{"compound": "BaGeTeO6", "space_group": "P-6c2", "system": "Al on Ge's site", "method": "r2SCAN with HSE06 band edges", "remark": "further charges may be stable", "zero-phonon transition energy for electron capture by the q = 0 defect [eV]": 3.12, "relaxation energy for electron capture in charge state 0 [eV]": 1.59, "avg. phonon energy (e⁻ capture at q = 0) [meV]": 67, "HR factor S, lower limit (e⁻ capture, charge state 0)": 23.7, "classical barrier for nonradiative electron capture in the 0 charge state [eV]": 0.37, "E_em (radiative e⁻ capture, initial charge 0) [eV]": 1.53}